Simulation summary

bare rutile GeO$_2$(110) slab, etch step *GeF3 + HF(g) → *GeF3-F + H (on 1 O) (HF splitting its H-F bond; once the site has reacted with 3 HF), periodic slab with a lateral area of 1.07 nm² | r²SCAN+rVV10 (remark: not checked against measurements; sensitive to the slab's thickness) | ΔE$_{ads}$ prior to reaction (< 0 when bound) -0.59 eV | energy of reaction (infinitely separated reactants to product) -1.38 eV
corundum (aluminum(III) oxide), Mo$_{i}$, charge +1, spin 1/2, about Ci symmetry, nucleus: Al with 6 O at 1.83 to 2.00 Å, 2.85 Å from the atom with the most spin, mean of 2 alike | DFT-HSE06 | net spin within the atom's Voronoi cell 0.004 electrons | N$_p$↑ − N$_p$↓ in the atom's PAW sphere -0.001 electrons | integrated d spin density inside the atomic PAW sphere 0.001 electrons